Crystal, System, Functional, Remark, Result
"La/Nb co-substituted Pca2₁ HfO2 (La on 6.25% of cation sites, Nb on 6.25% of cation sites)", "film orientation (001), biaxial strain 0%, alloy model: one Hf28La2Nb2O64 SQS, domain state: single, tensor axes: 1 = long axis, 3 = P direction from the fluorite reference", r²SCAN, not checked against measurements, elastic constant C44 89 GPa; elastic constant C55 80 GPa; elastic constant C66 121 GPa
a-In-Ga-O (cation ratio In:Ga = 1:5), metal with a share of the trapped electrons at an O vacancy holding one H (charge -1; with two electrons trapped on metals), LAK ΔSCF on r2SCAN geometries, "not checked against measurements; a learned potential made the glass; without the cell's charged background, about 0.2 eV higher per unit of positive charge; some sites include a lasting rearrangement of the glass; most sites are probably less stable than at charge +1", "core-level Ga 2p binding-energy shift (relative to its element's mean in the defect-free film, mean over 7 sites where that is Ga) -0.48 eV; core-level Ga 2p binding-energy shift (relative to its element's mean in the defect-free film, lowest of 7 sites where that is Ga) -0.85 eV; core-level Ga 2p binding-energy shift (relative to its element's mean in the defect-free film, highest of 7 sites where that is Ga) -0.34 eV"